First-principles data

compound	system	theory	remark	minimum Zn–O bond length [Å]	largest bond length d(Zn–O) [Å]	Zn(surface)-F(adsorbate) bond distance [Å]
clean (10-10) surface of wurtzite ZnO	surface Zn atom (bonded to 3 O, and to F of the adsorbate; level with the adsorbate-free surface's top heavy atom) beside the adsorbed product of the step WF6 → WF5* + F*, coverage 0.75 per nm²	r²SCAN+rVV10	the product may have lower forms	1.89	2.05	2.09